Task: estimate the CCSD(T)-corrected RPA+rSE//r2SCAN+rVV10 result for HfCl4 adsorbed on the α-quartz SiO2 (0001) surface (9.7 geminal silanols nm⁻²) (coverage 0.70 per nm², intact) (remark: not checked against measurements).
Answer: adsorption energy (negative if bound) -1.15 eV

Q: What does rev-vdW-DF2//r2SCAN+rVV10 give for HCHO adsorbed on the fluorinated α-Al2O3(0001) surface with a bridging F density of 15.3 nm⁻² (coverage 0.73 per nm², intact) (remark: not checked against measurements)?
A: The adsorption energy (negative if bound) is -0.16 eV.